Computed values

| compound | symmetry | system | functional | remark | result |
|---|---|---|---|---|---|
| Mn3S4Sc | Pm-3m, cubic | - | HSE | not the ground state | average DOS within approximately ±0.4 eV of the Fermi level 0.141 states/eV per atom; electron spin polarization in an energy window around E_F -91.53 %; largest local spin magnetic moment μ_spin 4.475 Bohr magnetons |
| Ba3InO9Ti2 | P-3m1, trigonal | B_i^{0}, 30-atom host supercell | HSE | - | average DOS within approximately ±0.4 eV of the Fermi level 0.000 states/eV per atom; net spin magnetic moment per cell 1 Bohr magnetons; largest local spin magnetic moment μ_spin 0.511 Bohr magnetons |
| BaSrGe3 | C2/c | Sn substituting for Ge (site 2 of 3), 1 in 18 | rev-vdW-DF2 | - | average DOS within approximately ±0.4 eV of the Fermi level 0.467 states/eV per atom |
| Au2BaCa2 | I4/mmm, tetragonal | Cd_Au, 1 of 10 replaced | AM05 | - | average DOS within approximately ±0.4 eV of the Fermi level 0.748 states/eV per atom |